Relaxed structures from a DFT study of CCO adsorbed on Ir(100)

They can include metastable forms and reference structures, such as a clean host or a free molecule. Learned potentials proposed many of the starting structures, and made any amorphous part.

A slab (C2Ir80O), relaxed in rev-vdW-DF2 with the first 48 atoms held:
83
Lattice="10.9144 0 0 0 10.9144 0 0 0 25" pbc="T T F"
Ir 0 0 6
Ir 2.729 0 6
Ir 5.457 0 6
Ir 8.186 0 6
Ir 0 2.729 6
Ir 2.729 2.729 6
Ir 5.457 2.729 6
Ir 8.186 2.729 6
Ir 0 5.457 6
Ir 2.729 5.457 6
Ir 5.457 5.457 6
Ir 8.186 5.457 6
Ir 0 8.186 6
Ir 2.729 8.186 6
Ir 5.457 8.186 6
Ir 8.186 8.186 6
Ir 1.364 1.364 7.929
Ir 4.093 1.364 7.929
Ir 6.822 1.364 7.929
Ir 9.55 1.364 7.929
Ir 1.364 4.093 7.929
Ir 4.093 4.093 7.929
Ir 6.822 4.093 7.929
Ir 9.55 4.093 7.929
Ir 1.364 6.822 7.929
Ir 4.093 6.822 7.929
Ir 6.822 6.822 7.929
Ir 9.55 6.822 7.929
Ir 1.364 9.55 7.929
Ir 4.093 9.55 7.929
Ir 6.822 9.55 7.929
Ir 9.55 9.55 7.929
Ir 0 0 9.859
Ir 2.729 0 9.859
Ir 5.457 0 9.859
Ir 8.186 0 9.859
Ir 0 2.729 9.859
Ir 2.729 2.729 9.859
Ir 5.457 2.729 9.859
Ir 8.186 2.729 9.859
Ir 0 5.457 9.859
Ir 2.729 5.457 9.859
Ir 5.457 5.457 9.859
Ir 8.186 5.457 9.859
Ir 0 8.186 9.859
Ir 2.729 8.186 9.859
Ir 5.457 8.186 9.859
Ir 8.186 8.186 9.859
Ir 1.364 1.36 11.816
Ir 4.091 1.366 11.825
Ir 6.821 1.365 11.82
Ir 9.551 1.366 11.825
Ir 1.364 4.093 11.774
Ir 4.097 4.093 11.816
Ir 6.821 4.093 11.821
Ir 9.546 4.093 11.816
Ir 1.364 6.826 11.816
Ir 4.091 6.82 11.825
Ir 6.821 6.821 11.821
Ir 9.551 6.82 11.825
Ir 1.364 9.55 11.821
Ir 4.092 9.55 11.82
Ir 6.821 9.55 11.813
Ir 9.551 9.55 11.821
Ir 5.461 2.727 13.639
Ir 8.181 2.727 13.639
Ir 5.461 5.459 13.639
Ir 8.181 5.459 13.639
Ir 2.73 8.19 13.639
Ir 5.46 8.189 13.641
Ir 8.182 8.189 13.641
Ir 10.913 8.19 13.639
Ir 2.73 10.91 13.639
Ir 5.46 10.911 13.641
Ir 8.182 10.911 13.641
Ir 10.913 10.91 13.639
Ir 2.731 2.726 13.681
Ir 10.912 2.726 13.681
Ir 2.731 5.46 13.681
Ir 10.912 5.46 13.681
C 1.364 4.093 14.701
C 1.37 4.084 16.055
O 1.375 4.076 17.213

A slab (C2Ir80O), relaxed in rev-vdW-DF2 with the first 48 atoms held:
83
Lattice="10.9144 0 0 0 10.9144 0 0 0 25" pbc="T T F"
Ir 0 0 6
Ir 2.729 0 6
Ir 5.457 0 6
Ir 8.186 0 6
Ir 0 2.729 6
Ir 2.729 2.729 6
Ir 5.457 2.729 6
Ir 8.186 2.729 6
Ir 0 5.457 6
Ir 2.729 5.457 6
Ir 5.457 5.457 6
Ir 8.186 5.457 6
Ir 0 8.186 6
Ir 2.729 8.186 6
Ir 5.457 8.186 6
Ir 8.186 8.186 6
Ir 1.364 1.364 7.929
Ir 4.093 1.364 7.929
Ir 6.822 1.364 7.929
Ir 9.55 1.364 7.929
Ir 1.364 4.093 7.929
Ir 4.093 4.093 7.929
Ir 6.822 4.093 7.929
Ir 9.55 4.093 7.929
Ir 1.364 6.822 7.929
Ir 4.093 6.822 7.929
Ir 6.822 6.822 7.929
Ir 9.55 6.822 7.929
Ir 1.364 9.55 7.929
Ir 4.093 9.55 7.929
Ir 6.822 9.55 7.929
Ir 9.55 9.55 7.929
Ir 0 0 9.859
Ir 2.729 0 9.859
Ir 5.457 0 9.859
Ir 8.186 0 9.859
Ir 0 2.729 9.859
Ir 2.729 2.729 9.859
Ir 5.457 2.729 9.859
Ir 8.186 2.729 9.859
Ir 0 5.457 9.859
Ir 2.729 5.457 9.859
Ir 5.457 5.457 9.859
Ir 8.186 5.457 9.859
Ir 0 8.186 9.859
Ir 2.729 8.186 9.859
Ir 5.457 8.186 9.859
Ir 8.186 8.186 9.859
Ir 1.363 1.363 11.825
Ir 4.093 1.363 11.821
Ir 6.823 1.363 11.825
Ir 9.55 1.369 11.816
Ir 1.363 4.093 11.821
Ir 4.093 4.093 11.813
Ir 6.822 4.093 11.821
Ir 9.55 4.093 11.821
Ir 1.363 6.823 11.825
Ir 4.093 6.822 11.821
Ir 6.823 6.823 11.825
Ir 9.55 6.817 11.816
Ir 1.369 9.55 11.816
Ir 4.093 9.55 11.821
Ir 6.817 9.55 11.816
Ir 9.55 9.55 11.774
Ir 2.733 0.002 13.639
Ir 5.452 0.002 13.639
Ir 0.002 2.733 13.639
Ir 2.732 2.732 13.641
Ir 5.454 2.732 13.641
Ir 8.184 2.733 13.639
Ir 0.002 5.453 13.639
Ir 2.732 5.454 13.641
Ir 5.454 5.454 13.641
Ir 8.184 5.453 13.639
Ir 2.733 8.184 13.639
Ir 5.452 8.184 13.639
Ir 0.002 0.002 13.681
Ir 8.183 0.003 13.681
Ir 0.002 8.184 13.681
Ir 8.183 8.183 13.681
C 9.549 9.55 14.701
C 9.54 9.55 16.055
O 9.533 9.55 17.212

A slab (C2Ir80O), relaxed in rev-vdW-DF2 with the first 48 atoms held:
83
Lattice="10.9144 0 0 0 10.9144 0 0 0 25" pbc="T T F"
Ir 0 0 6
Ir 2.729 0 6
Ir 5.457 0 6
Ir 8.186 0 6
Ir 0 2.729 6
Ir 2.729 2.729 6
Ir 5.457 2.729 6
Ir 8.186 2.729 6
Ir 0 5.457 6
Ir 2.729 5.457 6
Ir 5.457 5.457 6
Ir 8.186 5.457 6
Ir 0 8.186 6
Ir 2.729 8.186 6
Ir 5.457 8.186 6
Ir 8.186 8.186 6
Ir 1.364 1.364 7.929
Ir 4.093 1.364 7.929
Ir 6.822 1.364 7.929
Ir 9.55 1.364 7.929
Ir 1.364 4.093 7.929
Ir 4.093 4.093 7.929
Ir 6.822 4.093 7.929
Ir 9.55 4.093 7.929
Ir 1.364 6.822 7.929
Ir 4.093 6.822 7.929
Ir 6.822 6.822 7.929
Ir 9.55 6.822 7.929
Ir 1.364 9.55 7.929
Ir 4.093 9.55 7.929
Ir 6.822 9.55 7.929
Ir 9.55 9.55 7.929
Ir 0 0 9.859
Ir 2.729 0 9.859
Ir 5.457 0 9.859
Ir 8.186 0 9.859
Ir 0 2.729 9.859
Ir 2.729 2.729 9.859
Ir 5.457 2.729 9.859
Ir 8.186 2.729 9.859
Ir 0 5.457 9.859
Ir 2.729 5.457 9.859
Ir 5.457 5.457 9.859
Ir 8.186 5.457 9.859
Ir 0 8.186 9.859
Ir 2.729 8.186 9.859
Ir 5.457 8.186 9.859
Ir 8.186 8.186 9.859
Ir 1.363 1.364 11.821
Ir 4.093 1.364 11.812
Ir 6.823 1.364 11.821
Ir 9.55 1.364 11.821
Ir 1.363 4.094 11.825
Ir 4.093 4.094 11.821
Ir 6.823 4.094 11.826
Ir 9.55 4.088 11.816
Ir 1.369 6.821 11.816
Ir 4.093 6.821 11.821
Ir 6.817 6.821 11.816
Ir 9.55 6.821 11.773
Ir 1.363 9.549 11.826
Ir 4.093 9.549 11.821
Ir 6.823 9.549 11.826
Ir 9.55 9.554 11.816
Ir 0.002 0.004 13.639
Ir 2.732 0.003 13.641
Ir 5.454 0.003 13.641
Ir 8.184 0.004 13.639
Ir 0.002 2.724 13.639
Ir 2.732 2.725 13.641
Ir 5.454 2.725 13.641
Ir 8.184 2.724 13.639
Ir 2.733 5.455 13.639
Ir 5.453 5.455 13.639
Ir 2.733 8.187 13.639
Ir 5.453 8.187 13.639
Ir 0.003 5.455 13.68
Ir 8.184 5.454 13.681
Ir 0.002 8.188 13.681
Ir 8.183 8.188 13.681
C 9.55 6.82 14.702
C 9.549 6.809 16.056
O 9.547 6.799 17.213
